First-principles data

Formula	Symmetry	Case	experiment	Theory	Remark	Result
SnGeSi	P3m1, #156	under biaxial strain of -2% in the (0001) plane	-	PBEsol	-	near-Fermi-level density of states (DOS, window half-width ≈ 0.2 eV) 0.076 states/eV per atom; energy relative to the unstrained structure 9.453 meV per atom; mean in-plane normal stress in the tension-positive convention -2.992 GPa
Nb2WMo3	Cmm2, #35	-	-	HSE06	-	near-Fermi-level density of states (DOS, window half-width ≈ 0.2 eV) 0.455 states/eV per atom
NbPtCu4	F-43m, #216	under biaxial strain of +0.8% in the (110) plane	-	HSE06	-	near-Fermi-level density of states (DOS, window half-width ≈ 0.2 eV) 0.427 states/eV per atom; energy relative to the unstrained structure 1.651 meV per atom; mean in-plane normal stress in the tension-positive convention 2.522 GPa
CaPtSi2	P6_3/mmc, #194	with the lattice vectors of CaNiSi2	-	r²SCAN	-	near-Fermi-level density of states (DOS, window half-width ≈ 0.2 eV) 0.347 states/eV per atom
Ta2W2CN3	Pmm2, #25	-	-	OFR2	-	near-Fermi-level density of states (DOS, window half-width ≈ 0.2 eV) 0.316 states/eV per atom
SnGe	I2_12_12_1, #24	-	-	revTPSS	-	near-Fermi-level density of states (DOS, window half-width ≈ 0.2 eV) 0.065 states/eV per atom
NbS	P-6m2	-	-	r²SCAN	-	near-Fermi-level density of states (DOS, window half-width ≈ 0.2 eV) 0.599 states/eV per atom; mean carrier speed at the Fermi energy 5.776 10⁵ m/s; Voigt–Reuss–Hill shear modulus 106.5 GPa; aggregate Young's modulus Y (VRH) 269.0 GPa; stiffness matrix element C11 299.5 GPa; stiffness matrix element C12 115.9 GPa
Ti2GaP	R-3m, #166	-	-	HSE06	-	near-Fermi-level density of states (DOS, window half-width ≈ 0.2 eV) 0.467 states/eV per atom; mean carrier speed at the Fermi energy 3.135 10⁵ m/s
Ni2GeS4	I-42m, #121	-	-	PBEsol	-	near-Fermi-level density of states (DOS, window half-width ≈ 0.2 eV) 0.717 states/eV per atom
Pd2Ni	I4/mmm, #139	+2% [001] uniaxial strain	-	OFR2	-	near-Fermi-level density of states (DOS, window half-width ≈ 0.2 eV) 1.211 states/eV per atom; mean carrier speed at the Fermi energy 3.273 10⁵ m/s; spin polarisation near the Fermi level -69.35 %; largest atomic spin magnetic moment 0.918 μ_B
BaPtAu4	Cmmm	-	-	PBEsol	-	near-Fermi-level density of states (DOS, window half-width ≈ 0.2 eV) 0.286 states/eV per atom
Ti2Cu3	C2/m, #12	-	-	r²SCAN	-	near-Fermi-level density of states (DOS, window half-width ≈ 0.2 eV) 0.635 states/eV per atom
MgY2Ag	Fm-3m, #225	-	-	SCAN	-	near-Fermi-level density of states (DOS, window half-width ≈ 0.2 eV) 0.871 states/eV per atom; mean carrier speed at the Fermi energy 3.664 10⁵ m/s
TaPd2	Immm, #71	under biaxial strain of +3.6% in the (001) plane	-	PBEsol	doubtful: the average over energy may be far from the value at the Fermi level itself, and can even change the other way	near-Fermi-level density of states (DOS, window half-width ≈ 0.2 eV) 0.629 states/eV per atom
Nb5In3	Cmmm, #65	-	-	vdW-DF3-opt1	-	near-Fermi-level density of states (DOS, window half-width ≈ 0.2 eV) 0.640 states/eV per atom
Au	Fm-3m	+3% uniaxial strain along [001]	unstrained Au (Fm-3m): plasma energy 9 eV (approximate, Drude plasma energy), plasma energy 9.06 eV (Drude fit to measured dielectric function), plasma energy 9.03 eV	PBEsol	-	near-Fermi-level density of states (DOS, window half-width ≈ 0.2 eV) 0.285 states/eV per atom; mean carrier speed at the Fermi energy 13.37 10⁵ m/s; Drude ħω_p (rms average over x, y and z) 8.912 eV; basal-plane Drude plasma energy ħω_p 8.910 eV; intraband plasma energy for polarisation parallel to the c axis 8.915 eV; orientation-averaged ρλ product 8.389 10⁻¹⁶ Ω m²
ScIrCu6	Fm-3m, #225	-	-	WC	-	near-Fermi-level density of states (DOS, window half-width ≈ 0.2 eV) 0.485 states/eV per atom
TiIrRhAl6	P4mm	-	-	PBEsol	-	near-Fermi-level density of states (DOS, window half-width ≈ 0.2 eV) 0.557 states/eV per atom
Ti2NbAu	P4/mmm, #123	with the lattice vectors of Zr2NbAu	-	r2SCAN+SOC	-	near-Fermi-level density of states (DOS, window half-width ≈ 0.2 eV) 1.216 states/eV per atom; mean carrier speed at the Fermi energy 2.909 10⁵ m/s
Sr2Ni2Ru2Si3Ge	C2, #5	under biaxial strain of +1.5% in the (001) plane	-	HSE06	-	near-Fermi-level density of states (DOS, window half-width ≈ 0.2 eV) 0.246 states/eV per atom; energy relative to the unstrained structure 4.581 meV per atom; mean in-plane normal stress in the tension-positive convention 2.652 GPa
B4AlSb3As2	Imm2, #44	-	-	AM05	-	near-Fermi-level density of states (DOS, window half-width ≈ 0.2 eV) 0.077 states/eV per atom
TiAu4	I4/m, #87	under biaxial strain of +0.8% in the (110) plane	-	PBEsol	doubtful: the average over energy may be far from the value at the Fermi level itself, and can even change the other way	near-Fermi-level density of states (DOS, window half-width ≈ 0.2 eV) 0.704 states/eV per atom
B2 VRu	Pm-3m, #221	under biaxial strain of -1.5% in the (110) plane	-	HSE06	-	near-Fermi-level density of states (DOS, window half-width ≈ 0.2 eV) 1.135 states/eV per atom; mean carrier speed at the Fermi energy 3.998 10⁵ m/s; energy relative to the unstrained structure 4.916 meV per atom; mean in-plane normal stress in the tension-positive convention -3.807 GPa
Ag2GaAl2	P-3m1, #164	-	-	HSE06	-	near-Fermi-level density of states (DOS, window half-width ≈ 0.2 eV) 0.318 states/eV per atom